First-principles data

| formula | symmetry | system | functional | remark | result | observed |
|---|---|---|---|---|---|---|
| Ba4Y3LuO10 | Cm | under biaxial strain of -2% in the (010) plane | DSH+SOC | - | calculated E_g (direct) 5.463 eV | - |
| SnS2 | Fd-3m | -3.6% uniaxial strain along [001], other dimensions held | HSE06 hybrid DFT | - | calculated E_g (direct) 2.025 eV; strain energy 7.130 meV atom⁻¹; σ (uniaxial, tension positive) -2.753 GPa | unstrained SnS2 (CdI2 type (C6), P-3m1): smallest direct gap 2.88 eV (direct transition, optical absorption) |
| ordered Mg0.75Zn0.25O | Pm-3m | P = 20 GPa | HSEsol | - | calculated E_g (direct) 6.165 eV | - |
| CdPb2I6 | C2/m | keeping the MgPb2I6 lattice | HSE06 hybrid DFT | - | calculated E_g (direct) 3.190 eV | - |
| Pb2HgSeS2 | C2/c | - | DFT (PBEsol) | doubtful: the gap is so narrow that the bands may be crossed or inverted | calculated E_g (direct) 0.371 eV | - |
| AlBP2 | P-4m2 | [110] axis strained by -1.5%, remaining dimensions unchanged | r2SCAN0 | - | calculated E_g (direct) 2.303 eV | - |
| MgHg2STe2 | P3m1 | - | HSE06 hybrid DFT | - | calculated E_g (direct) 0.595 eV; hole effective mass (harmonic mean over directions) 0.148 mₑ | - |
| ordered BaSe0.25Te0.75 | Pmmm | under biaxial strain of -1.6% in the (001) plane | r2SCANh | - | calculated E_g (direct) 2.407 eV | - |
| GeClI | Pnma | - | GW (G0W0@r2SCAN) | - | calculated E_g (direct) 3.718 eV | - |
| BaVPO6 | P312 | - | evGW0@PBEsol | - | calculated E_g (direct) 3.936 eV | - |
| MgGa2S3Se | P1 | - | DFT (PBEsol) | - | calculated E_g (direct) 2.437 eV | - |
| NaPtPS4 | I4/mcm | - | DFT (PBEsol) | - | calculated E_g (direct) 1.651 eV | - |